Computed values

[r²SCAN-D4/SMD//B3LYP-D4] nucleophilic cleavage of the Si–Br bond in Si(SiH3)3–Br (a cluster model for Si following a halogen etch) by the F⁻ anion in aqueous media, explicit solvation by 2 further H2O, 1 mol dm⁻³ etchant, by an associative mechanism (remark: this method missed its lab check): complexation free energy at 25 °C (reactant complex minus separated reactants) = 27.5 kJ/mol, ΔG(INT) vs. separated reactants (adduct, 25 °C) = -42.6 kJ/mol, G(product complex) − G(separated reactants) at 25 °C = -50.8 kJ/mol
[LC-ωPBE-D3(BJ)/SMD//B3LYP-D4] breaking of the Ge–O bond of cluster Ge(GeH3)(OH)2–OGeH3 (model of the native oxide on germanium) by HF in water, explicit solvation by 3 further H2O, 1 mol dm⁻³ etchant, by an associative mechanism (remark: this method missed its lab check): complexation free energy at 25 °C (reactant complex minus separated reactants) = 20.7 kJ/mol, Gibbs free energy of the first transition state (Ge-F bond formation) relative to the separated reactants at 25 °C = 58.1 kJ/mol, G(first intermediate, adduct) − G(separated reactants) at 25 °C = 24.4 kJ/mol, ΔG(separated reactants → adduct Int2) at 25 °C = 54.9 kJ/mol, ΔG(separated reactants → adduct IM3) at 25 °C = 23.9 kJ/mol, ΔG_TS4 relative to the sum of the isolated reactants (Ge-O scission, T = 25 °C) = 25.6 kJ/mol
[r²SCAN-D4/SMD//B3LYP-D4] the aqueous oxidation of the Si-Si bond of SiF2-Si on an edge of a ten-atom cage cut from silicon and capped with H, as on a (100) face (a cluster model of silicon) by ClO⁻, 3 further explicit waters, etchant at 1 mol/L, one-step oxidation (remark: this method missed its lab check): complexation free energy at 25 °C (reactant complex minus separated reactants) = 34.8 kJ/mol, G(product complex) − G(separated reactants) at 25 °C = -459.1 kJ/mol
[r²SCAN-D4/SMD//B3LYP-D4] aqueous cleavage of the Si-O bond of SiF-O at a bridgehead of the cage Si(OSiH2O)3SiH (a cluster model of SiO2) by HF with H3O⁺, extra explicit H2O: 3, etchant: 1 mol/L, preassociated, mechanism: associative (remark: this method missed its lab check): complexation free energy at 25 °C (reactant complex minus separated reactants) = 36.4 kJ/mol, ΔG_TS1 referenced to the separate reactants (Si–F bond making and H transfer, T = 25 °C) = 67.6 kJ/mol, G(first intermediate, adduct) − G(separated reactants) at 25 °C = 54.6 kJ/mol, ΔG(separated reactants → adduct Int2) at 25 °C = 51.3 kJ/mol, G(product complex) − G(separated reactants) at 25 °C = 12.2 kJ/mol
[ωB97M-V/SMD//B3LYP-D4] Si–P bond cleavage of the Si(OH)3–PH2 cluster (P-doped Si model) by OH⁻ in water, explicit solvation by 3 further H2O, 1 mol dm⁻³ etchant, by an associative mechanism (remark: this method missed its lab check): complexation free energy at 25 °C (reactant complex minus separated reactants) = -13.0 kJ/mol, ΔG_TS1 referenced to the separate reactants (Si–O bond making and H transfer, T = 25 °C) = 39.2 kJ/mol, G(first intermediate, adduct) − G(separated reactants) at 25 °C = 9.0 kJ/mol, relative free energy of the bond-cleaved second intermediate bearing a new group on its center (25 °C, sum of isolated reactants set to zero) = -38.9 kJ/mol, Gibbs free energy of TS3 (H transfer) relative to the separated reactants at 25 °C = -27.9 kJ/mol, G(product complex) − G(separated reactants) at 25 °C = -93.2 kJ/mol
[PBE0-D3(BJ)/SMD//B3LYP-D4] oxidation of the Ge-Ge bond of cluster-model germanium, GeH(GeH3)(OH)-GeH3, by H2O2 with added NH3 in water, 3 more explicit waters, c(etchant) = 1 mol/L, etchant preassembled, oxidation in one step (remark: this method missed its lab check): complexation free energy at 25 °C (reactant complex minus separated reactants) = 15.9 kJ/mol, ΔG‡ relative to separated reactants for 2 Ge-O bonds forming, Ge-Ge bond breaking, O-O bond breaking and H transfer, 25 °C = 99.1 kJ/mol, G(product complex) − G(separated reactants) at 25 °C = -332.4 kJ/mol
[r²SCAN-D4/SMD//B3LYP-D4] Ge–O bond cleavage in Ge(SiH3)3-OH (a cluster model of SiGe) by HF2⁻ in aqueous solution, explicit solvation by 3 further H2O, 1 mol dm⁻³ etchant, by an associative mechanism (remark: this method missed its lab check): complexation free energy at 25 °C (reactant complex minus separated reactants) = 14.7 kJ/mol, ΔG(separated reactants → TS1) for Ge-F formation with 2 H transfers at 25 °C = 40.9 kJ/mol, ΔG(INT) vs. separated reactants (adduct, 25 °C) = 21.8 kJ/mol, G(product complex) − G(separated reactants) at 25 °C = -0.2 kJ/mol
[ωB97M-V/C-PCM//B3LYP-D4] Si–F bond cleavage in Si(OH)3-F via acid hydrolysis with H3O⁺ in water, explicit solvation by 6 further H2O, 1 mol dm⁻³ etchant, by an associative mechanism (remark: this method missed its lab check; probably too high, as the hydronium must stay beside the bond): complexation free energy at 25 °C (reactant complex minus separated reactants) = 23.4 kJ/mol, Gibbs free energy of the first transition state (Si-O bond formation) relative to the separated reactants at 25 °C = 53.1 kJ/mol, G(first intermediate, adduct) − G(separated reactants) at 25 °C = 42.8 kJ/mol, ΔG(separated reactants → adduct Int2) at 25 °C = 66.8 kJ/mol, free-energy change from the separated reactants to the third transition state at 25 °C (breaking of the Si-F bond and transfer of 2 H) = 88.4 kJ/mol, G(product complex) − G(separated reactants) at 25 °C = 63.7 kJ/mol